We ran SevenNet-0 (machine-learned potential) on ordered Sc0.6Al0.2In0.2N (Cm, #8) and found that its volume is 11.2 Å³ per atom. We ran rev-vdW-DF2 on BiSb5Te9 (Cm) and found that its volume is 33.1 Å³ per atom.